Calculated properties

GeSb [#160] by r2SCAN => ρ$_{calc}$ 5.87 g/cc, signed distance to the hull of all other phases (positive above) 125 meV per atom, cohesive energy 3.09 eV atom⁻¹, total DOS at the Fermi energy 0.28 per eV per atom
PaO(OH)$_{3}$·2H$_{2}$O [#8], without spin polarization by r²SCAN+rVV10 => ρ$_{calc}$ 4.74 g/cc, cohesive energy 4.57 eV atom⁻¹
enargite Cu$_{3}$AsS$_{4}$ by r2SCAN => ρ$_{calc}$ 4.52 g/cc, signed distance to the hull of all other phases (positive above) 24 meV per atom, cohesive energy 3.58 eV atom⁻¹; vs experiment: density = 4.45 g/cm³ (enargite, specific gravity)
CaY10HfON11 [P4/mmm] by r²SCAN+rVV10 => ρ$_{calc}$ 6.22 g/cc, signed distance to the hull of all other phases (positive above) 25 meV per atom, cohesive energy 6.62 eV atom⁻¹, total DOS at the Fermi energy 0.09 per eV per atom
Cd$_{2}$Rh$_{3}$P [#213] by r2SCAN => ρ$_{calc}$ 10.10 g/cc, signed distance to the hull of all other phases (positive above) 18 meV per atom, cohesive energy 4.13 eV atom⁻¹, total DOS at the Fermi energy 0.17 per eV per atom
rocksalt AgF by r2SCAN => ρ$_{calc}$ 7.07 g/cc, cohesive energy 3.01 eV atom⁻¹; vs experiment: density = 7.076 g/cm³ (293 K), cohesive energy = 135.5 kcal/mol (NaCl type)
Sn$_{2}$IrY [#63] by rev-vdW-DF2 => ρ$_{calc}$ 9.85 g/cc, signed distance to the hull of all other phases (positive above) 48 meV per atom, total DOS at the Fermi energy 0.45 per eV per atom
Sr13Bi6O4 [Cm] by r2SCAN => ρ$_{calc}$ 5.75 g/cc, cohesive energy 3.88 eV atom⁻¹
AgThAsO [#139] by r2SCAN => ρ$_{calc}$ 9.66 g/cc, signed distance to the hull of all other phases (positive above) 105 meV per atom, cohesive energy 5.57 eV atom⁻¹, total DOS at the Fermi energy 0.53 per eV per atom
Ba2Nb2O7 [Cmc21] by PBEsol => ρ$_{calc}$ 5.93 g/cc, signed distance to the hull of all other phases (positive above) 6 meV per atom
ordered Hf$_{2.5}$Zr$_{0.5}$N$_{2}$ [#47] by r2SCAN => ρ$_{calc}$ 12.28 g/cc, signed distance to the hull of all other phases (positive above) 54 meV per atom, cohesive energy 7.22 eV atom⁻¹, total DOS at the Fermi energy 0.39 per eV per atom
VBiO$_{4}$ [#154] by r2SCAN => ρ$_{calc}$ 5.07 g/cc, cohesive energy 5.13 eV atom⁻¹; vs experiment: VBiO4 (pucherite, Pbcn): density = 6.63 g/cm³ (calculated from unit cell, X-ray)
Nb$_{2}$SnPbS$_{4}$ [#166] by r²SCAN+rVV10 => ρ$_{calc}$ 6.40 g/cc, signed distance to the hull of all other phases (positive above) 29 meV per atom, cohesive energy 5.06 eV atom⁻¹, total DOS at the Fermi energy 0.23 per eV per atom
Li$_{2}$Ba$_{2}$O$_{6}$ [#2] by r2SCAN => ρ$_{calc}$ 4.63 g/cc, signed distance to the hull of all other phases (positive above) 65 meV per atom, cohesive energy 4.23 eV atom⁻¹
NiCo$_{5}$Ta$_{2}$ [#38] by r2SCAN => ρ$_{calc}$ 12.54 g/cc, cohesive energy 5.66 eV atom⁻¹, total DOS at the Fermi energy 0.342 per eV per atom
WTiC$_{2}$ [#160] by r2SCAN => ρ$_{calc}$ 10.46 g/cc, signed distance to the hull of all other phases (positive above) 0 meV per atom, cohesive energy 7.58 eV atom⁻¹, total DOS at the Fermi energy 0.11 per eV per atom